Computed values

| crystal | space group | case | method | result |
|---|---|---|---|---|
| BiNa$_{2}$Rb | Pmmn | - | PET-OMat-S (machine-learned potential) | lowest optical phonon at the zone centre (negative if imaginary) 37.17 cm⁻¹ |
| SnZrO$_{4}$(1 0 0) | I$\bar{4}$m2 | 4.0 Å slab | PET-MAD-S 1.6+D3(BJ) (machine-learned potential) | surface energy 1.12 J/m² |